DFT results

Task: estimate the PW6B95-D3(BJ)//ωB97X-D3(BJ) result for an intermediate of the gas-phase ligand exchange ZrCl4 + AlH3 → ZrHCl3 + AlH2Cl (singlet, with both the old and the new bonds) (remark: not checked against measurements).
Answer: enthalpy change from the free reactants at 298 K -111.2 kJ mol⁻¹

Task: estimate the a collision-limit estimate on CCSD(T)//PBE0-D3(BJ) result for the gas-phase reaction BH2Br → BHBr + H (remark: not checked against measurements).
Answer: upper limit of log10 k∞ (k∞ in s⁻¹) at 200 °C -31.1, upper limit of log10 k∞ (k∞ in s⁻¹) at 300 °C -22.7 and upper limit of log10 k∞ (k∞ in s⁻¹) at 400 °C -16.8